Computed values

Calculations on monoclinic Mg3 N6 Ti1 Zr2 (C2/m) with r2SCAN yield a volume of 10.9 Å³/atom.

With r2SCAN, we obtain for Ti5NbAl6 (Immm) a formation energy of -0.44 eV/atom.

Calculations on the 119Sn Mössbauer spectrum of orthorhombic Ag2 Sn1 Y3 (Cmmm) with r2SCAN yield an isomer shift against CaSnO3 or SnO2 (Sn) of 1.90 mm/s, a quadrupole splitting (Sn) of 0.33 mm/s, a field gradient Vzz (Sn) of -3.91 ×10²¹ V/m² and a field gradient's asymmetry (Sn) of 0.30.

With r2SCAN, we obtain for monoclinic Ba3 In2 Mg7 (P2/m) a shear modulus of 15.4 GPa, a Young's modulus of 38.4 GPa, a Poisson ratio of 0.25, a density of 3.40 g/cm³, a hydrostatic bulk modulus of 25.5 GPa and a universal anisotropy index of 0.70.

With r2SCAN, we obtain for ScTi2Ga2 (P4/mbm) a mean Bader basin volume (Sc) of 13.1 Å³, a mean Bader basin volume (Ti) of 14.3 Å³ and a mean Bader basin volume (Ga) of 23.5 Å³.

Calculations on orthorhombic La2 S2 Se1 (Cmc21) with r2SCAN+rVV10 yield a bulk over shear modulus of 2.15, a longitudinal sound speed of 4.66 km/s, a transverse sound speed of 2.49 km/s, a mean sound speed of 2.79 km/s, a Debye temperature of 280 K and a minimum lattice thermal conductivity of 0.61 W/(m K).

Calculations on tetragonal Ni1 Pt1 Rh6 (P4/mmm) with r2SCAN yield a field gradient Vzz (Ni) of -1.00 ×10²¹ V/m², a field gradient's asymmetry (Ni) of 0.00, a quadrupole coupling size (Ni) of 3.92 MHz and a highest NQR line (Ni) of 1.96 MHz.

With r2SCAN with spin–orbit coupling, we obtain for LiTaO3 (C2/m) a valence spin splitting of 0.00 meV, a valence spin splitting coefficient α of 0.00 eV Å, a conduction spin splitting of 0.00 meV and a conduction spin splitting coefficient α of 0.00 eV Å.